Calculated properties

Task: estimate the r²SCAN+rVV10 result for K2Zr3Cl9 (C2/m).
Answer: 3p orbital population per K atom (occupied states) 6.0, K 3p-band center vs. VBM (occupied states) -13.94 eV, 4d orbital population per Zr atom (occupied states) 2.7, Zr 4d-band center vs. VBM (occupied states) -3.03 eV, 3p orbital population per Cl atom (occupied states) 5.5 and Cl 3p-band center vs. VBM (occupied states) -4.44 eV